Computed values

Within PBEsol+D3, β-TeI (space group C2/m) is found to have a calculated largest E_g near the Fermi energy of 0.629 eV and a calculated gap between the highest occupied and lowest unoccupied levels of 0.629 eV. In experiments on it, the band gap is 0.78 eV (β, single crystal, thermal gap from conductivity, electrical conductivity vs temperature).